First-principles data

CdBe$_{4}$S$_{5}$ (cadmium beryllium sulfide) in R3m / mBJ / conduction-band effective mass 0.95 m_e
Zr3Si3N8 in P-6, on the lattice of Ge3Si3N8 / r²SCAN / conduction-band effective mass 0.49 m_e
ScInN$_{2}$ (scandium indium nitride) in R-3m / LDA / conduction-band effective mass 0.39 m_e
Cd$_{2}$MgWO$_{6}$ (cadmium magnesium tungsten oxide) in I4/m, at the lattice parameters of Sr$_{2}$MgWO$_{6}$ / LDA+U / conduction-band effective mass 0.31 m_e